At the MACE-MPA-0 (machine-learned potential) level, SnTiSr$_4$O$_8$ (C2/m) (remark: doubtful: the cell and its end members may not have kept one structure) shows a mixing enthalpy with respect to Cmce Sr$_2$SnO$_4$ and Cmce Sr$_2$TiO$_4$ of 0.897 meV/atom.